First-principles data

HfIn (space group #62) by PET-OMat-S (machine-learned potential) → V/N 22.8 Å3/atom
YZrCl2 (space group #160) by PBE+D3(BJ) → V/N 24.6 Å3/atom
CdI2-type PtO2 by r2SCAN+D3(BJ) → V/N 11.5 Å3/atom
K2BiSbO6 (space group #146) by DFT-LDA → V/N 15.8 Å3/atom